Calculated properties

Formula	System	Theory	Remark	Result
non-crystalline In–Ga–Zn oxide with [In]:[Ga]:[Zn] = 1:3:6	Zn atom (bonded to 4 O; to 5 O without the defect; 2.49 Å from the defect) at an O vacancy (charge 0; the missing O was bonded to 1 Ga and 3 Zn; nearest metals Zn at 2.1 Å, Zn at 2.1 Å, Zn at 2.5 Å, Ga at 2.6 Å and Ga at 3.1 Å)	r2SCAN	such values missed their lab check; a learned potential made the glass	quadrupole coupling C_Q of ⁶⁷Zn 27.4 MHz; field-gradient asymmetry η 0.08
amorphous gallium-zinc oxide (1:1 Ga:Zn)	Zn atom (bonded to 4 O at 1.89 to 2.05 Å) (the lower in coupling of 2 such), defect-free quenched configuration #1	r2SCAN	such values missed their lab check; a learned potential made the glass; the sign means little, as η is near 1	quadrupole coupling C_Q of ⁶⁷Zn -20.6 MHz; field-gradient asymmetry η 0.95
non-crystalline In–Ga–Zn oxide with [In]:[Ga]:[Zn] = 3:1:2	Zn atom (bonded to 4 O at 1.87 to 2.07 Å), defect-free quenched configuration #1	HSE06 on r2SCAN geometries	such values missed their lab check; a learned potential made the glass	quadrupole coupling C_Q of ⁶⁷Zn -31.1 MHz
amorphous gallium-zinc oxide (1:5 Ga:Zn)	Zn atom (bonded to 4 O at 1.96 to 2.03 Å) (the lower in coupling of 2 such), defect-free quenched configuration #1	r2SCAN with semicore states	such values missed their lab check; a learned potential made the glass	quadrupole coupling C_Q of ⁶⁷Zn -18.8 MHz